HSE06 gives C on N's site with added H near the interface of Si3N4 on the polar faces of GaN (6.0 Å inside GaN from interface 2, Si₃N₄/GaN on the (0001̄) N face) (remark: one site in one model; not checked against measurements) an E_bind(H) referenced to H interstitial 4.9 Å deep in GaN, E_F at valence-band maximum of GaN, positive for binding of 0.41 eV, a hydrogen binding energy (> 0 if bound) relative to the interstitial 4.9 Å within GaN, E_F at mid-gap of GaN of 0.41 eV and an E_b (positive = bound) vs. H_i at 4.9 Å depth in GaN, E_F = E_CBM of GaN of 0.41 eV.